DFT results

At the HSE06 on r²SCAN geometries level, an O atom (bonded to 3 In and 1 Ga; 3.45 Å from the defect) at an O vacancy (charge +2; the missing O was bonded to 1 In, 2 Ga and 1 Zn; nearest metals In at 1.9 Å, Ga at 2.2 Å, Zn at 2.2 Å, Ga at 2.3 Å and Zn at 2.9 Å) in non-crystalline In–Ga–Zn oxide with [In]:[Ga]:[Zn] = 2:1:1 (remark: such values missed their lab check; a learned potential made the glass) shows a quadrupole coupling C_Q of ¹⁷O of -2.00 MHz.